Relaxed structures from a DFT study of Ga on As's site near the interface of Al2O3 on cation-terminated In0.5Ga0.5As(001)

They can include metastable forms and reference structures, such as a clean host or a free molecule. Learned potentials proposed many of the starting structures, and made any amorphous part.

A periodic cell (Al58As47Ga29H2In28O98), relaxed in HSE06:
262
Lattice="11.849 0 0 0 11.7451 0 0.4268 0.5867 31.418" pbc="T T T"
Ga 9.096 3.167 0.047
In 6.554 5.664 0.002
In 0.477 0.102 0.054
O 7.868 10.598 0.128
Ga 2.676 3.307 0.229
In 11.398 6.646 0.275
In 6.136 0.058 0.468
Ga 2.894 9.164 0.824
Ga 8.959 9.286 0.865
As 4.394 4.759 1.499
As 7.66 1.859 1.597
As 10.258 4.73 1.647
As 1.675 1.673 1.82
As 1.526 7.482 1.833
As 7.497 7.479 1.769
As 10.539 10.814 1.906
As 4.406 10.611 1.983
In 5.973 3.312 3.03
In 0.069 3.255 3.098
Ga 8.985 0.473 3.225
Ga 3.109 6.081 3.174
Ga 8.895 6.105 3.239
In 6.009 9.026 3.347
In 0.063 9.126 3.322
Ga 2.99 0.309 3.36
Ga 7.866 10.449 4.477
As 4.471 1.81 4.638
As 1.703 4.639 4.629
As 10.37 1.88 4.693
As 7.537 4.646 4.693
As 4.34 7.577 4.706
As 10.271 7.613 4.712
As 1.682 10.543 4.803
Ga 8.978 3.255 6.148
In 0.1 6.135 6.111
In 11.885 0.311 6.162
Ga 3.051 3.22 6.171
In 5.995 6.159 6.159
Ga 3.025 9.038 6.197
In 5.862 0.432 6.336
Ga 8.912 9.141 6.266
As 1.698 1.73 7.629
As 7.69 1.712 7.643
As 4.433 4.661 7.639
As 10.362 4.679 7.632
As 1.672 7.574 7.657
As 7.614 7.573 7.674
As 4.429 10.48 7.668
As 10.393 10.534 7.69
Ga 3.052 0.267 9.115
In 6.03 3.196 9.108
In 11.95 3.197 9.106
Ga 3.062 6.115 9.102
Ga 9 6.125 9.11
In 11.957 9.055 9.142
Ga 9.033 0.223 9.15
In 6.045 9.037 9.154
As 4.435 1.728 10.572
As 10.376 1.721 10.601
As 1.675 4.691 10.575
As 7.641 4.663 10.577
As 4.432 7.556 10.591
As 10.36 7.574 10.6
As 1.692 10.538 10.585
As 7.627 10.529 10.602
Ga 3.047 3.221 12.005
Ga 9.011 3.213 12.041
Ga 3.035 9.029 12.002
Ga 8.979 9.028 12.049
In 11.957 0.247 12.094
In 6.063 0.297 12.051
In 6.06 6.124 12.084
In 11.958 6.136 12.104
As 4.421 10.501 13.383
As 1.674 1.813 13.498
As 7.641 1.802 13.513
As 4.43 4.644 13.499
As 10.333 10.479 13.511
As 10.379 4.638 13.563
As 1.679 7.64 13.57
As 7.661 7.574 13.586
Ga 3.091 12.013 14.77
Ga 9.006 0.282 14.906
Ga 3.071 6.115 14.946
In 6.009 9.132 14.91
In 5.984 3.192 15.022
In 11.95 3.217 15.114
Ga 9.034 6.064 15.077
In 11.825 8.996 15.079
As 1.615 10.707 16.227
As 4.519 1.474 16.349
As 7.473 10.759 16.32
As 4.516 7.562 16.387
As 10.382 1.591 16.498
As 7.652 4.548 16.534
As 1.779 4.709 16.497
As 10.402 7.437 16.686
Ga 2.915 9.054 17.417
Ga 8.776 9.107 17.506
Ga 3.083 2.913 17.643
In 6.429 6.447 17.805
In 0.428 0.504 18.023
Ga 8.88 2.822 18.011
O 1.539 8.008 18.158
In 6.103 0.395 18.288
In 0.513 6.196 18.31
O 7.393 8.163 18.393
O 1.63 2.132 18.59
O 7.857 1.499 18.93
O 4.35 3.341 18.952
H 9.65 3.715 19.024
O 2.847 10.02 19.091
O 8.775 10.162 19.12
O 3.386 6.025 19.52
O 4.365 0.709 19.601
Al 1.381 8.991 19.593
O 5.758 10.266 19.669
O 0.742 4.633 19.763
Al 4.593 4.844 19.799
O 6.082 5.838 19.788
Al 7.246 9.303 19.757
O 11.537 9.351 19.843
O 11.669 11.778 19.941
Al 1.178 2.967 20.076
Al 10.218 10.647 20.13
Al 4.07 10.797 20.146
O 11.818 6.967 20.463
Al 4.406 2.255 20.581
Al 8.041 1.485 20.753
O 11.494 2.51 20.819
O 6.304 2.218 20.9
O 2.297 8.327 20.948
Al 3.123 6.818 21.002
O 9.601 0.496 21.112
O 2.628 2.942 21.09
Al 0.484 5.522 21.247
O 7.222 8.215 21.189
Al 11.041 8.347 21.334
O 4.782 4.029 21.381
Al 6.226 6.719 21.357
O 9.623 9.537 21.401
O 8.6 3.105 21.496
Al 11.452 0.853 21.627
O 3.223 10.63 21.793
Al 10.326 3.291 21.941
Al 6.742 3.695 21.911
O 7.378 11.942 21.922
O 2.147 5.667 21.991
O 4.581 6.933 21.981
O 4.34 1.201 22.171
O 10.987 4.915 22.23
O 1.28 0.933 22.381
Al 3.096 4.09 22.437
O 6.96 5.445 22.351
O 9.929 7.395 22.461
Al 8.528 8.556 22.486
O 0.372 9.051 22.52
Al 2.188 9.259 22.463
Al 6.019 1.098 22.613
Al 9.014 11.5 22.801
Al 2.902 12.116 22.814
O 10.899 11.439 23.009
O 11.04 2.323 23.245
O 6.56 2.7 23.356
Al 10.307 6.038 23.487
O 1.635 3.753 23.605
O 2.914 8.106 23.62
O 4.184 4.764 23.694
O 8.581 9.967 23.652
Al 1.069 2.066 23.784
Al 3.836 6.568 23.802
O 7.633 7.695 23.822
Al 11.838 10.227 23.805
O 8.878 1.166 23.949
Al 7.302 5.997 24.037
O 1.822 10.336 24.052
O 8.975 5.187 24.233
O 6.209 0.467 24.376
O 2.825 1.29 24.353
O 11.779 6.364 24.436
Al 7.373 1.778 24.594
Al 1.213 5.116 24.721
O 5.308 6.823 24.73
Al 10.339 1.695 24.907
Al 8.2 8.95 25.083
Al 2.427 8.983 25.079
O 12.117 1.466 25.229
Al 5.062 4.664 25.239
O 6.822 4.794 25.236
O 2.656 5.951 25.243
O 11.052 9.566 25.228
O 6.38 9.558 25.388
O 9.501 7.577 25.54
Al 8.562 4.155 25.705
Al 11.427 7.778 25.695
O 10.266 3.376 25.78
Al 3.719 1.475 25.88
Al 5.42 8.173 25.888
Al 6.109 11.238 25.859
O 7.866 2.53 26.049
O 4.644 3.041 25.96
O 1.27 8.319 26.193
O 3.75 8.771 26.197
O 9.775 0.515 26.281
O 1.059 4.32 26.303
O 4.606 11.825 26.536
O 8.617 9.714 26.674
Al 10.31 10.519 26.686
Al 0.763 1.064 26.835
O 4.548 5.37 26.895
Al 2.638 5.12 27.015
Al 9.395 6.675 27.048
O 2.418 1.498 27.116
Al 11.445 3.684 27.087
O 11.158 6.588 27.051
O 6.592 7.485 27.073
O 12.117 11.192 27.051
O 8.738 5.068 27.238
O 6.974 12.068 27.209
Al 8.484 1.3 27.37
Al 2.62 8.107 27.576
Al 4.87 3.678 27.727
O 11.577 2.087 27.864
O 1.936 6.469 27.974
Al 7.646 8.86 28.016
Al 5.616 6.345 28.114
O 3.121 3.823 28.2
O 10.838 9.475 28.203
Al 12.126 6.227 28.448
O 4.184 7.572 28.379
O 6.07 9.718 28.426
Al 5.438 12.128 28.353
O 4.929 2.11 28.464
O 8.797 2.696 28.514
O 6.278 4.63 28.457
O 8.878 7.49 28.455
Al 12.233 10.428 28.603
Al 3.101 1.965 28.749
Al 8.02 4.244 28.698
O 11.775 4.513 28.68
O 1.979 9.54 28.656
O 9.248 12.089 28.835
O 3.735 11.913 29.132
Al 10.597 1.414 29.223
Al 9.998 8.502 29.449
Al 5.204 8.571 29.407
O 8.449 9.533 29.493
O 6.182 7.119 29.736
O 11.453 7.213 29.677
Al 3.042 10.482 29.732
O 11.771 11.78 29.707
Al 8.082 11.184 29.786
O 6.525 12.043 29.837
O 1.735 2.13 29.906
Al 0.658 3.539 30.008
O 8.34 4.788 30.398
O 10.901 2.696 30.545
O 4.177 9.377 30.558
H 4.147 3.234 30.684
O 1.507 4.637 31.065
O 10.431 8.821 31.179
O 2.132 10.772 31.204

A periodic cell (Al58As47Ga29H2In28O98, charge -1, net moment 1 μB), relaxed in HSE06:
262
Lattice="11.849 0 0 0 11.7451 0 0.4268 0.5867 31.418" pbc="T T T"
In 6.56 5.679 0.02
In 0.494 0.086 0.092
Ga 9.081 3.155 0.05
O 7.878 10.595 0.14
Ga 2.687 3.323 0.255
In 11.389 6.644 0.288
In 6.142 0.055 0.485
Ga 2.905 9.161 0.839
Ga 8.966 9.282 0.889
As 4.401 4.77 1.51
As 7.661 1.853 1.615
As 10.256 4.715 1.647
As 1.686 1.684 1.832
As 1.529 7.479 1.836
As 7.499 7.48 1.784
As 10.561 10.811 1.895
As 4.407 10.614 1.996
In 0.064 3.248 3.119
In 5.946 3.289 3.056
Ga 8.986 0.421 3.233
Ga 3.105 6.083 3.191
Ga 8.898 6.092 3.248
In 0.069 9.126 3.333
Ga 3.014 0.34 3.383
In 6.025 9.042 3.373
As 1.707 4.633 4.64
Ga 7.772 10.526 4.558
As 4.488 1.798 4.696
As 10.355 1.868 4.697
As 7.536 4.632 4.697
As 4.338 7.587 4.714
As 10.296 7.585 4.711
As 1.692 10.548 4.804
In 6.049 0.227 6.129
In 0.11 6.125 6.114
In 11.886 0.311 6.16
Ga 3.064 3.211 6.165
Ga 8.957 3.227 6.174
In 5.996 6.16 6.157
Ga 3.042 9.061 6.223
Ga 8.92 9.133 6.199
As 1.691 1.739 7.631
As 7.632 1.708 7.64
As 4.425 4.67 7.641
As 10.352 4.682 7.63
As 4.439 10.54 7.648
As 1.668 7.584 7.659
As 7.615 7.591 7.659
As 10.375 10.536 7.673
Ga 3.057 0.267 9.094
Ga 9.01 0.252 9.112
In 6.026 3.194 9.092
In 11.939 3.202 9.098
Ga 3.057 6.126 9.097
Ga 8.985 6.134 9.098
In 6.021 9.061 9.114
In 11.946 9.073 9.128
As 4.425 1.738 10.569
As 10.365 1.723 10.596
As 1.669 4.696 10.572
As 7.627 4.671 10.574
As 4.432 7.57 10.583
As 10.353 7.584 10.591
As 1.686 10.549 10.581
As 7.622 10.533 10.581
In 6.059 0.3 12.026
Ga 3.042 3.224 11.996
Ga 9.002 3.221 12.026
Ga 3.028 9.037 11.988
Ga 8.969 9.039 12.031
In 11.949 0.252 12.08
In 6.055 6.137 12.072
In 11.95 6.144 12.089
As 4.416 10.509 13.375
As 1.667 1.816 13.495
As 7.634 1.804 13.504
As 4.425 4.654 13.493
As 10.324 10.486 13.506
As 10.373 4.644 13.557
As 1.675 7.644 13.564
As 7.657 7.583 13.584
Ga 3.086 12.017 14.761
Ga 8.998 0.288 14.897
Ga 3.065 6.119 14.938
In 6.002 9.138 14.899
In 5.978 3.196 15.006
In 11.945 3.222 15.101
Ga 9.028 6.068 15.067
In 11.819 9 15.064
As 1.61 10.709 16.224
As 4.514 1.48 16.344
As 7.469 10.759 16.318
As 4.511 7.567 16.383
As 10.376 1.598 16.494
As 7.645 4.549 16.529
As 1.775 4.711 16.495
As 10.399 7.441 16.681
Ga 2.909 9.056 17.413
Ga 8.772 9.106 17.502
Ga 3.08 2.917 17.64
In 6.423 6.449 17.799
In 0.422 0.509 18.012
Ga 8.875 2.829 18.005
O 1.54 8.005 18.162
In 6.101 0.398 18.276
In 0.505 6.196 18.301
O 7.392 8.16 18.395
O 1.629 2.131 18.593
O 7.855 1.502 18.93
O 4.347 3.339 18.955
H 9.644 3.717 19.025
O 2.845 10.02 19.092
O 8.774 10.159 19.122
O 3.387 6.023 19.522
O 4.368 0.707 19.603
Al 1.383 8.991 19.593
O 5.755 10.258 19.675
O 0.738 4.632 19.764
Al 4.595 4.843 19.799
O 6.083 5.836 19.789
Al 7.244 9.3 19.756
O 11.54 9.352 19.848
O 11.669 11.778 19.935
Al 1.177 2.968 20.076
Al 10.218 10.645 20.127
Al 4.071 10.795 20.145
O 11.816 6.967 20.466
Al 4.407 2.254 20.58
Al 8.04 1.485 20.749
O 11.496 2.509 20.826
O 6.304 2.219 20.901
O 2.298 8.326 20.949
Al 3.123 6.816 21.003
O 9.602 0.495 21.109
O 2.627 2.941 21.092
Al 0.481 5.521 21.247
O 7.224 8.212 21.191
Al 11.043 8.347 21.337
O 4.781 4.029 21.383
Al 6.226 6.716 21.356
O 9.623 9.536 21.402
O 8.601 3.102 21.5
Al 11.456 0.847 21.62
O 3.223 10.63 21.794
Al 10.327 3.288 21.948
Al 6.741 3.694 21.913
O 7.379 11.941 21.92
O 2.145 5.665 21.992
O 4.581 6.931 21.981
O 4.341 1.201 22.173
O 10.985 4.915 22.233
O 1.28 0.933 22.382
Al 3.095 4.09 22.438
O 6.959 5.444 22.354
O 9.93 7.395 22.463
Al 8.529 8.554 22.486
O 0.375 9.048 22.523
Al 2.19 9.258 22.464
Al 6.02 1.095 22.613
Al 9.019 11.497 22.797
Al 2.903 12.117 22.816
O 10.904 11.435 22.999
O 11.04 2.329 23.257
O 6.562 2.695 23.355
Al 10.304 6.038 23.493
O 1.635 3.751 23.606
O 2.916 8.106 23.62
O 8.584 9.965 23.65
O 4.184 4.762 23.697
Al 1.065 2.065 23.787
Al 3.836 6.567 23.807
O 7.637 7.694 23.824
Al 11.839 10.225 23.806
O 8.887 1.157 23.947
Al 7.295 5.998 24.043
O 1.823 10.334 24.054
O 8.972 5.187 24.237
O 6.215 0.461 24.374
O 2.825 1.289 24.356
O 11.777 6.362 24.439
Al 7.381 1.77 24.587
Al 1.21 5.114 24.724
O 5.313 6.827 24.723
Al 10.337 1.698 24.919
Al 8.203 8.95 25.084
Al 2.428 8.98 25.081
O 12.116 1.46 25.231
Al 5.061 4.654 25.242
O 6.818 4.792 25.238
O 2.652 5.954 25.238
O 11.052 9.566 25.228
O 6.383 9.558 25.384
O 9.505 7.576 25.543
Al 8.56 4.155 25.715
Al 11.427 7.776 25.702
O 10.269 3.38 25.793
Al 3.721 1.47 25.885
Al 5.424 8.173 25.889
Al 6.116 11.238 25.864
O 7.876 2.527 26.033
O 4.644 3.036 25.962
O 1.27 8.319 26.195
O 3.752 8.765 26.196
O 9.776 0.516 26.289
O 1.061 4.316 26.304
O 4.61 11.821 26.532
O 8.619 9.717 26.67
Al 10.312 10.52 26.689
Al 0.767 1.058 26.836
O 4.543 5.371 26.889
Al 2.638 5.117 27.017
O 12.125 11.184 27.048
O 2.42 1.494 27.119
Al 11.451 3.679 27.099
O 11.159 6.584 27.057
Al 9.395 6.678 27.055
O 6.594 7.484 27.069
O 8.725 5.079 27.241
O 6.981 12.069 27.212
Al 8.485 1.312 27.385
Al 2.626 8.103 27.58
Al 4.866 3.677 27.733
O 11.575 2.076 27.864
O 1.935 6.467 27.972
Al 7.645 8.869 28.018
Al 5.614 6.35 28.118
O 3.119 3.82 28.198
O 10.842 9.471 28.198
O 4.186 7.569 28.382
O 6.062 9.717 28.412
Al 5.448 12.125 28.365
O 4.929 2.106 28.462
O 8.725 2.71 28.505
O 6.259 4.641 28.463
Al 12.127 6.224 28.458
O 8.877 7.5 28.456
Al 0.4 10.411 28.598
Al 7.999 4.261 28.709
O 11.783 4.508 28.686
O 1.994 9.533 28.655
Al 3.102 1.96 28.759
O 9.269 12.111 28.854
O 3.741 11.908 29.132
Al 10.66 1.371 29.249
Al 5.21 8.572 29.41
Al 9.998 8.508 29.454
O 8.455 9.552 29.479
O 6.193 7.126 29.734
O 11.457 7.218 29.68
Al 3.052 10.478 29.741
O 11.809 11.753 29.711
Al 8.102 11.2 29.803
O 6.535 12.039 29.843
O 1.729 2.121 29.901
Al 0.663 3.535 30.025
O 8.338 4.798 30.4
O 10.904 2.684 30.54
O 4.188 9.375 30.562
H 4.133 3.237 30.686
O 1.517 4.641 31.063
O 10.423 8.819 31.18
O 2.145 10.764 31.21

A periodic cell (Al58As47Ga29H2In28O98, charge -2), relaxed in HSE06:
262
Lattice="11.849 0 0 0 11.7451 0 0.4268 0.5867 31.418" pbc="T T T"
In 6.576 5.676 0.028
In 0.507 0.07 0.118
Ga 9.075 3.141 0.06
O 7.888 10.587 0.148
Ga 2.699 3.336 0.276
In 11.39 6.638 0.3
In 6.149 0.047 0.504
Ga 2.925 9.164 0.854
Ga 8.974 9.272 0.907
As 4.409 4.78 1.518
As 7.664 1.844 1.633
As 10.264 4.696 1.646
As 1.693 1.691 1.837
As 1.543 7.476 1.83
As 7.502 7.465 1.784
As 10.586 10.8 1.881
As 4.419 10.614 2.021
In 0.062 3.237 3.143
In 5.925 3.272 3.079
Ga 8.991 0.361 3.237
Ga 3.108 6.089 3.206
Ga 8.905 6.074 3.244
In 0.081 9.118 3.337
Ga 3.028 0.367 3.403
In 6.067 9.045 3.396
As 1.705 4.639 4.648
Ga 7.735 10.563 4.606
As 4.475 1.814 4.748
As 10.334 1.856 4.702
As 7.532 4.629 4.7
As 10.339 7.535 4.697
As 4.34 7.605 4.72
As 1.693 10.559 4.806
In 6.094 0.166 6.037
In 0.123 6.113 6.123
Ga 8.944 9.105 6.083
In 11.877 0.314 6.167
Ga 3.052 3.226 6.158
Ga 8.932 3.21 6.192
In 5.993 6.167 6.16
Ga 3.05 9.087 6.241
As 7.572 1.72 7.646
As 1.677 1.755 7.637
As 4.412 4.686 7.648
As 10.336 4.688 7.631
As 7.622 7.618 7.632
As 10.342 10.533 7.649
As 4.427 10.597 7.648
As 1.659 7.603 7.664
Ga 3.038 0.274 9.093
Ga 8.981 0.273 9.075
In 6.021 3.217 9.096
In 11.92 3.211 9.096
Ga 3.05 6.146 9.093
Ga 8.966 6.153 9.082
In 6.009 9.09 9.071
In 11.926 9.102 9.112
As 10.345 1.728 10.59
As 4.41 1.756 10.569
As 1.659 4.707 10.57
As 7.616 4.698 10.583
As 4.432 7.595 10.574
As 10.343 7.599 10.584
As 7.612 10.543 10.568
As 1.666 10.563 10.59
In 6.048 0.31 12.006
Ga 3.031 3.236 11.991
Ga 8.99 3.233 12.014
Ga 3.019 9.05 11.976
Ga 8.957 9.052 12.017
In 11.928 0.265 12.075
In 6.044 6.161 12.068
In 11.938 6.158 12.076
As 4.408 10.521 13.372
As 1.655 1.826 13.495
As 7.623 1.812 13.498
As 4.415 4.669 13.491
As 10.307 10.497 13.509
As 10.365 4.656 13.554
As 7.651 7.598 13.588
As 1.667 7.652 13.561
Ga 3.076 0.281 14.755
Ga 8.985 0.301 14.895
Ga 3.055 6.128 14.934
In 5.992 9.15 14.893
In 5.969 3.205 14.993
In 11.937 3.233 15.093
Ga 9.019 6.077 15.061
In 11.81 9.008 15.053
As 1.601 10.714 16.222
As 4.508 1.489 16.34
As 7.462 10.764 16.322
As 4.505 7.576 16.381
As 10.368 1.61 16.494
As 7.636 4.553 16.527
As 1.769 4.716 16.497
As 10.393 7.448 16.679
Ga 2.902 9.063 17.409
Ga 8.766 9.109 17.501
Ga 3.075 2.922 17.637
In 6.414 6.454 17.794
In 0.414 0.516 18.005
Ga 8.869 2.84 18.002
O 1.54 8.006 18.166
In 6.098 0.407 18.265
In 0.495 6.199 18.296
O 7.389 8.16 18.397
O 1.628 2.132 18.595
O 7.853 1.508 18.93
O 4.345 3.339 18.957
H 9.633 3.724 19.03
O 2.841 10.025 19.095
O 8.771 10.159 19.126
O 3.389 6.021 19.525
O 4.371 0.706 19.605
Al 1.385 8.994 19.594
O 5.75 10.25 19.684
O 0.737 4.633 19.767
Al 4.597 4.842 19.8
O 6.084 5.836 19.789
Al 7.24 9.299 19.758
O 11.542 9.352 19.855
O 11.668 11.778 19.933
Al 1.177 2.969 20.077
Al 10.218 10.643 20.127
Al 4.072 10.794 20.144
O 11.814 6.966 20.471
Al 4.407 2.254 20.579
Al 8.041 1.485 20.747
O 11.496 2.508 20.829
O 6.305 2.219 20.902
Al 3.123 6.814 21.005
O 2.3 8.325 20.951
O 9.603 0.494 21.108
O 2.627 2.939 21.093
Al 0.479 5.521 21.249
O 7.226 8.209 21.193
Al 11.045 8.347 21.34
O 4.78 4.028 21.384
Al 6.227 6.714 21.357
O 9.625 9.536 21.404
O 8.602 3.1 21.504
Al 11.459 0.844 21.616
O 3.224 10.63 21.797
Al 6.743 3.692 21.916
O 7.381 11.939 21.917
Al 10.328 3.286 21.952
O 2.144 5.664 21.993
O 4.582 6.928 21.981
O 4.342 1.201 22.173
O 10.983 4.915 22.237
O 1.281 0.931 22.382
Al 3.095 4.088 22.439
O 6.958 5.442 22.356
O 9.932 7.394 22.466
Al 8.531 8.551 22.488
O 0.378 9.044 22.526
Al 2.193 9.257 22.466
Al 6.021 1.092 22.612
Al 9.023 11.492 22.794
Al 2.905 12.116 22.817
O 10.909 11.429 22.994
O 11.042 2.328 23.262
O 6.563 2.691 23.356
Al 10.302 6.038 23.499
O 1.636 3.748 23.607
O 2.92 8.105 23.621
O 8.586 9.963 23.65
O 4.187 4.757 23.699
Al 1.065 2.062 23.788
Al 3.839 6.563 23.811
O 7.644 7.69 23.825
Al 11.842 10.223 23.809
O 8.893 1.15 23.943
Al 7.288 5.997 24.05
O 1.826 10.331 24.056
O 8.969 5.184 24.24
O 6.221 0.454 24.37
O 2.827 1.287 24.356
O 11.779 6.358 24.441
Al 7.387 1.762 24.583
Al 1.211 5.111 24.726
O 5.322 6.829 24.716
Al 10.338 1.695 24.926
Al 8.208 8.946 25.085
Al 2.431 8.975 25.083
O 12.118 1.451 25.231
Al 5.063 4.638 25.244
O 6.817 4.784 25.239
O 2.653 5.953 25.234
O 11.054 9.561 25.227
O 6.388 9.554 25.382
O 9.512 7.57 25.544
Al 8.563 4.151 25.719
Al 11.431 7.772 25.708
O 10.276 3.379 25.795
Al 3.723 1.462 25.889
Al 5.43 8.17 25.891
Al 6.12 11.233 25.865
O 7.886 2.519 26.023
O 4.649 3.025 25.961
O 1.274 8.315 26.196
O 3.757 8.757 26.195
O 9.778 0.508 26.289
O 1.066 4.309 26.303
O 4.611 11.812 26.525
O 8.624 9.712 26.668
Al 10.318 10.514 26.692
Al 0.771 1.049 26.838
O 4.544 5.365 26.881
Al 2.642 5.11 27.019
O 12.133 11.173 27.044
O 2.423 1.487 27.119
Al 11.458 3.672 27.106
O 11.165 6.576 27.06
Al 9.401 6.673 27.059
O 6.602 7.475 27.063
O 8.724 5.078 27.242
O 6.985 12.066 27.209
Al 8.489 1.308 27.392
Al 2.634 8.096 27.584
Al 4.868 3.671 27.736
O 11.574 2.063 27.859
O 1.939 6.461 27.969
Al 7.651 8.867 28.02
Al 5.62 6.346 28.119
O 3.124 3.813 28.194
O 10.851 9.462 28.193
O 4.194 7.562 28.38
O 6.063 9.707 28.401
Al 5.458 12.118 28.375
O 4.933 2.098 28.46
O 8.698 2.707 28.495
O 6.257 4.638 28.458
Al 12.133 6.216 28.467
O 8.883 7.5 28.456
Al 0.413 10.398 28.594
Al 7.995 4.259 28.713
O 11.792 4.498 28.688
O 2.007 9.525 28.653
Al 3.105 1.952 28.765
O 9.284 12.114 28.86
O 3.749 11.899 29.128
Al 10.693 1.348 29.262
Al 5.219 8.565 29.413
Al 10.005 8.505 29.459
O 8.464 9.557 29.471
O 6.204 7.121 29.728
O 11.464 7.216 29.681
Al 3.063 10.471 29.748
O 11.834 11.734 29.707
Al 8.118 11.202 29.817
O 6.546 12.03 29.847
O 1.726 2.111 29.893
Al 0.669 3.527 30.039
O 8.345 4.79 30.395
O 10.91 2.671 30.535
O 4.203 9.371 30.563
H 4.123 3.237 30.687
O 1.528 4.643 31.056
O 10.427 8.815 31.179
O 2.163 10.757 31.213
